Simulation summary

DFT (PBEsol) gives Li2HgGeS3Se (space group P1) (P1 ordered phase, 67% dissimilar pairs) a relative energy vs. Cm ordering of 0.793 meV atom⁻¹.

DFT-LDA gives AgAlSeSO8 (space group C2/m) (C2/m ordered phase, 100% dissimilar pairs) (remark: doubtful: it includes the strain energy of another functional's geometry) a relative energy vs. Cm ordering of -4.097 meV atom⁻¹.